First-principles data

r2SCAN+rVV10 run on bare amorphous Al2O3 substrate, N atom (bonded to H and 2 C, and to Al of the surface) of intact adsorbed HNMe2, at a coverage of 0.90/nm² (remark: one small patch, and a learned potential made the glass) finished: N-H bond distance = 1.02 Å, N-C bond distance = 1.48 Å, nitrogen–aluminum bond distance to the surface = 1.99 Å, z coordinate relative to the highest non-hydrogen atom of the slab without adsorbate = 1.6 Å
r2SCAN+rVV10 run on clean GaN(10-10), N atom (bonded to H and 2 C, and to Ga of the surface; donating an H bond to N) of intact adsorbed HNMe2, at a coverage of 1.01/nm² finished: N-H bond distance = 1.04 Å, N-C bond distance = 1.47 Å, nitrogen–gallium bond distance to the surface = 2.05 Å, r(H···N) as hydrogen-bond donor = 1.92 Å, z coordinate relative to the highest non-hydrogen atom of the slab without adsorbate = 1.7 Å
r2SCAN+rVV10 run on uncovered (111) face of copper, N atom (bonded to 2 H and N, and to Cu of the surface) of intact adsorbed tBuNHNH2, at a coverage of 1.14/nm² finished: N-H bond distance = 1.02 Å, N–N bond length = 1.45 Å, nitrogen–copper bond distance to the surface = 2.11 Å, z coordinate relative to the highest non-hydrogen atom of the slab without adsorbate = 2.1 Å
r2SCAN+rVV10 run on am-HfO2 with a surface OH concentration of 6.7 per nm², N atom (in C6H19AlN3; bonded to H, 2 C and Al; donating an H bond to O) of reacted Al(NMe2)3 (turned into C6H19AlN3 (with H from the slab, on Hf and O)), at a coverage of 0.84/nm² (remark: one small patch, and a learned potential made the glass; other products may be lower) finished: N-H bond distance = 1.05 Å, smallest bonded N–C distance = 1.47 Å, longest N-C bond distance = 1.48 Å, N-Al bond distance = 1.96 Å, r(H···O) as hydrogen-bond donor = 1.65 Å, z coordinate relative to the highest non-hydrogen atom of the slab without adsorbate = 0.9 Å
r2SCAN+rVV10 run on am-SiO2 with a surface OH concentration of 4.1 per nm², N atom (in a molecule with no bond to the surface; bonded to 2 H and C; accepting an H bond from O, donating 2 H bonds to O) of intact adsorbed tBuNH2, at a coverage of 0.69/nm² (remark: one small patch, and a learned potential made the glass; the surface is metastable, as it has a lower form; at best metastable, as a reacted form is lower) finished: N-H bond distance = 1.02 Å, N-C bond distance = 1.49 Å, H···A distance as acceptor A in O–H···A = 1.45 Å, shortest donated H-bond distance d(H···O) = 2.05 Å, z coordinate relative to the highest non-hydrogen atom of the slab without adsorbate = -0.6 Å
r2SCAN+rVV10 run on bare Rh(111), N atom (bonded to H and 2 C, and to Rh of the surface) of intact adsorbed HNEtMe, coverage 1.01 per nm² finished: N-H bond distance = 1.02 Å, smallest bonded N–C distance = 1.47 Å, longest N-C bond distance = 1.49 Å, nitrogen–rhodium bond distance to the surface = 2.16 Å, z coordinate relative to the highest non-hydrogen atom of the slab without adsorbate = 2.3 Å
r2SCAN+rVV10 run on β-Si3N4(0001) with 6.0 OH and 6.0 NH per nm², surface N atom (bonded to 2 H and 2 Si; donating 2 H bonds to O; 1.3 Å below the adsorbate-free surface's top heavy atom) beside intact adsorbed ZrCl4, coverage 0.67 per nm² (remark: the surface is metastable, as it has a lower form; a bond of the surface opens) finished: N-H bond distance = 1.03 Å, N-Si bond distance = 1.84 Å, shortest donated H-bond distance d(H···O) = 1.87 Å
r2SCAN+rVV10 run on uncovered (110) face of molybdenum, N atom (bonded to 2 H and C, and to Mo of the surface) of intact adsorbed MeNH2, at a coverage of 0.89/nm² finished: N-H bond distance = 1.02 Å, N-C bond distance = 1.48 Å, nitrogen–molybdenum bond distance to the surface = 2.29 Å, z coordinate relative to the highest non-hydrogen atom of the slab without adsorbate = 2.4 Å
r2SCAN+rVV10 run on AlN(10-10) with one NH2 on each surface Al atom and one H on each surface N atom, surface N atom (bonded to H and Al, and to Si of the adsorbate; accepting 2 H bonds from N, donating an H bond to N; level with the adsorbate-free surface's top heavy atom) beside the adsorbed product of the step N-H* + SiH(NMe2)3 → N-SiH(NMe2)2* + HNMe2, at a coverage of 1.08/nm² (remark: the product may have lower forms) finished: N-H bond distance = 1.02 Å, N-Al bond distance = 1.84 Å, N(surface)-Si(adsorbate) bond distance = 1.71 Å, shortest H···acceptor distance among hydrogen bonds accepted from N = 2.29 Å, r(H···N) as hydrogen-bond donor = 2.18 Å
r2SCAN+rVV10 run on bare monoclinic-phase ZrO2 (-111) substrate, N atom (bonded to H, C and Si, and to Zr of the surface) of intact adsorbed SiH2(NHtBu)2, at a coverage of 0.75/nm² finished: N-H bond distance = 1.02 Å, N-C bond distance = 1.51 Å, N-Si bond distance = 1.79 Å, nitrogen–zirconium bond distance to the surface = 2.53 Å, z coordinate relative to the highest non-hydrogen atom of the slab without adsorbate = 1.6 Å